DFT results

At the r2SCAN+rVV10 level, Ta2GaC MAX phase (space group P63/mmc) ((0001)-plane biaxial strain: +2.4%, cell clamped out of plane) shows a density of states within about 0.2 eV of the Fermi level of 0.399 states/eV per atom, an energy relative to the unstrained cell of 22.79 meV/atom and a mean in-plane stress, positive in tension of 10.04 GPa.

At the PET-OMat-S (machine-learned potential) level, Sc4Rh4TeS3 (space group P-43m) shows a formation energy of -0.96 eV/atom.